DFT results

1. SrPtSi (space group P213), (100) surface, ending in Pt over Sr: r²SCAN work function 3.30 eV
2. ZnTe$_{1-x}$Se$_x$ (x = 0.756) (space group F$\bar{4}$3m), configurationally random alloy: HSE06 calculated band gap with spin-orbit coupling 2.06 eV, calculated gap bowing 1.14 eV, bowing with spin-orbit coupling 1.21 eV
3. (001) Ba$_2$Ta$_6$O$_{15}$(TeO$_3$)$_2$ surface (space group C2/m), outermost layer half a plane of O, subsurface Ba: r²SCAN surface energy 0.87 J/m²
4. Ca$_2$MnAl$_2$Si$_3$O$_{12}$(OH) (space group P2$_1$/m), (001) facet, outermost layer half a plane of Al, subsurface CaO, from the bulk band edges: HSE06 electron affinity 3.32 eV